Calculated properties

At the ωB97M-V/SMD//B3LYP-D4 with no outer waters level, [Ta(C₂H₄O₂)(OH)₃(H₂O)](aq) (distorted octahedral, singlet, ligand bound by 2 alcohol O; ligand, in any protonation state: ethylene glycol) shows a lowest Wiberg bond order from Ta to the ligand's alcohol O of 0.75, a highest Wiberg bond order from Ta to the ligand's alcohol O of 0.81, a lowest Wiberg bond order from Ta to hydroxide of 0.84, a highest Wiberg bond order from Ta to hydroxide of 0.91 and a Wiberg bond order from Ta to water of 0.26.